A neutral Ca-on-Al antisite (next to 2 Al and 4 Ir) in Ca2Ir2Al3 in C2/m (28-atom cell) was studied in DFT-PBEsol, where its N(E) within ~0.4 eV of E_F equals 0.487 states/eV per atom.
A neutral Bi antisite on the Mg site in cubic Bi₃Mg₄ in I4̄3d (supercell size: 28 atoms) was studied in DFT-r2SCAN, where its N(E) within ~0.4 eV of E_F equals 0.442 states/eV per atom.
Within SCAN+rVV10, uraninite (uranium dioxide) (remark: doubtful) is found to have a N(E) within ~0.4 eV of E_F of 1.382 states/eV per atom and a spin polarization ratio near the Fermi energy of 97.76 %.
Sb replacing Ge in cubic AlGeTa₆ in Pm3̄ (1-in-4 replacement) was studied in r2SCAN+SOC, where its N(E) within ~0.4 eV of E_F equals 0.982 states/eV per atom.
Within DFT-r2SCAN, the neutral Rh vacancy in tetragonal CCo₂MgRh in P4/mmm (supercell size: 30 atoms) is found to have a N(E) within ~0.4 eV of E_F of 0.544 states/eV per atom, a spin polarization ratio near the Fermi energy of -24.65 %, a total spin moment m_s of the cell of 12.69 μB and a maximum local spin moment of 1.418 μB.
Within DFT-r2SCAN, Zn replacing Ga in tetragonal B₂GaIr₅Mg₂ in P4/mbm (1-in-4 replacement) is found to have a N(E) within ~0.4 eV of E_F of 0.285 states/eV per atom.
trigonal C₂N₂Nb₃Ta₅ in P3m1 was studied in DFT-r2SCAN, where its N(E) within ~0.4 eV of E_F equals 0.370 states/eV per atom.
Cd replacing In (next to 4 In and 2 Se) in monoclinic In₂Se (indium(I) selenide) in C2/m (1-in-16 replacement) was studied in vdW-DF-C09, where its N(E) within ~0.4 eV of E_F equals 0.218 states/eV per atom.
tetragonal Al₈CoSc₂ in P4/mmm was studied in MS1, where its N(E) within ~0.4 eV of E_F equals 0.314 states/eV per atom.
Ga replacing Si in tetragonal GeLa₂Ni₂Si in P4mm (1-in-4 replacement) was studied in r2SCAN-L, where its N(E) within ~0.4 eV of E_F equals 0.813 states/eV per atom.
tetragonal Cu₂O₄Y in I4₁/a was studied in BLYP (remark: doubtful: the run may have ended in a false, metastable or unconverged electronic or spin state), where its N(E) within ~0.4 eV of E_F equals 0.469 states/eV per atom and its maximum local spin moment equals 0.000 μB.
orthorhombic Ba₂Cu₄GeSb₃ in C222 was studied in DFT-PBEsol, where its N(E) within ~0.4 eV of E_F equals 0.341 states/eV per atom.
Within DFT-PBEsol, monoclinic Ge₄NbNi₄W₃ in Pm is found to have a N(E) within ~0.4 eV of E_F of 0.480 states/eV per atom.
tetragonal Hf₂MgZr in P4mm was studied in DFT-PBEsol, where its N(E) within ~0.4 eV of E_F equals 0.880 states/eV per atom.
Within r2SCAN+SOC, Al replacing Ga in tetragonal Ca₃Ga₄Pt₄ in I4̄2m (1-in-12 replacement) is found to have a N(E) within ~0.4 eV of E_F of 0.318 states/eV per atom.
Within DFT-r2SCAN, tetragonal Fe₄Si₄Y₃ in I4̄2m is found to have a N(E) within ~0.4 eV of E_F of 0.816 states/eV per atom.
Within HISS, Te replacing Se in tetragonal SeV₂ in P4/nmm (1-in-8 replacement) is found to have a N(E) within ~0.4 eV of E_F of 0.539 states/eV per atom.
trigonal Se₅SnTe₅Zr₄ in P3m1 was studied in TASK, where its N(E) within ~0.4 eV of E_F equals 0.118 states/eV per atom.
Within HISS, neutral C at an interstitial site in tetragonal B₂BaCo₂ in I4/mmm (supercell size: 25 atoms) is found to have a N(E) within ~0.4 eV of E_F of 0.246 states/eV per atom.
Within DFT-r2SCAN, In replacing Sn in NiAs-type CuSn (with 6.25% indium) is found to have a N(E) within ~0.4 eV of E_F of 0.278 states/eV per atom.
Within DFT (LDA), Pb replacing In in orthorhombic InMgSc₂ in Cmcm (1-in-12 replacement) is found to have a N(E) within ~0.4 eV of E_F of 0.832 states/eV per atom.
Within DFT-PBEsol, orthorhombic In₃Pd₁₃ in Amm2 is found to have a N(E) within ~0.4 eV of E_F of 0.854 states/eV per atom.
Ta replacing Zr in hexagonal Hf₆MnZr₂ in P6̄2m (1-in-6 replacement) was studied in DFT-PBEsol, where its N(E) within ~0.4 eV of E_F equals 1.131 states/eV per atom.
Within HISS, vanadium replacing Sn (next to 2 S and 4 Te) in monoclinic S₄Sn₃Te₄Ti in C2 (1-in-6 replacement) is found to have a N(E) within ~0.4 eV of E_F of 0.176 states/eV per atom.